When tetragonal CsAgCl2 is calculated with r²SCAN+rVV10, the mean Bader basin volume (Cs) is 37.8 Å³, the mean Bader basin volume (Ag) is 20.1 Å³ and the mean Bader basin volume (Cl) is 31.1 Å³.
We ran DFT-r2SCAN on hexagonal HfZrBiAs (P-6m2) and found that its elastic constant (C11) is 161 GPa, its elastic constant (C12) is 74.7 GPa, its elastic constant (C13) is 85.9 GPa, its elastic constant (C33) is 177 GPa and its elastic constant (C44) is 99.4 GPa.
We ran DFT-r2SCAN on rhombohedral CsPoF6 (R-3m) and found that its electrons per atom (filled shells, Cs 5p) is 6.0, its band centre from the valence band top (filled shells, Cs 5p) is -5.19 eV, its electrons per atom (filled shells, Po 6p) is 1.2, its band centre from the valence band top (filled shells, Po 6p) is -5.25 eV, its electrons per atom (filled shells, F 2p) is 5.6 and its band centre from the valence band top (filled shells, F 2p) is -3.02 eV.
When CuZn2SeO6 (C2/c) is calculated with r²SCAN+U, the electrons per atom (filled shells, O 2p) is 5.0 and the band centre from the valence band top (filled shells, O 2p) is -3.31 eV.
We ran r²SCAN+rVV10 on monoclinic RbPuBr5 (C2/c) and found that its electron mass (at 3° from [101]) is 6.3 m_e and its electron mass (along b) is 19 m_e.
When BaZn2Al2 (I4/mmm) is calculated with DFT-r2SCAN, the unscreened plasma energy of free electrons is 5.37 eV, the least unscreened plasma energy over polarisations is 4.47 eV, the lowest plasmon is 11.24 eV, the plasmonic quality −ε1/ε2 at 633 nm is 0.05, the sunlight absorbed by an opaque piece is 40 % and the daylight through a 10 nm film is 21 %.
We ran DFT-r2SCAN on tetragonal Zr2IrGe2 (P4/mbm) and found that its mean interband ε2 from 800 to 2500 nm is 19.
When rhombohedral CuMg2Co3O8 (R3m) is calculated with r²SCAN+U, the net magnetic moment is 0.14 μB per atom.
We ran DFT-r2SCAN on rhombohedral CaSc2Au4Al (R-3m) and found that its width of hyperbolic range is 0.00 eV and its mean interband ε2 from 800 to 2500 nm is 45.
When tetragonal V2H (divanadium hydride) (I41/amd) is calculated with DFT-r2SCAN, the quadrupole coupling size (H) is 0.084 MHz and the highest NQR line (H) is 0.063 MHz.
We ran DFT-HSE06 on monoclinic KGeF3 (P21/m) and found that its calculated least direct gap is 4.91 eV and its calculated band gap with spin-orbit coupling is 4.81 eV.
When MnRh6Zn5 (Cmmm) is calculated with DFT-r2SCAN, the volume is 13.3 Å³ per atom.
When hexagonal SmCuCd (P-62m) is calculated with DFT-r2SCAN, the states at the Fermi level is 0.73 per eV per atom.
When tetragonal Nb2Mo3 (I4/mmm) is calculated with DFT-r2SCAN, the elastic constant (C11) is 427 GPa, the elastic constant (C12) is 138 GPa, the elastic constant (C13) is 141 GPa, the elastic constant (C33) is 411 GPa, the elastic constant (C44) is 69.7 GPa and the elastic constant (C66) is 74.2 GPa.
When tetragonal HfTcSn (I4/mmm) is calculated with DFT-r2SCAN, the wavelength (dip in reflectance) is 450 nm and the reflectance (dip in reflectance) is 47 %.
When cubic NaEuIrH6 (F-43m) is calculated with DFT-r2SCAN, the formation energy is -0.64 eV per atom.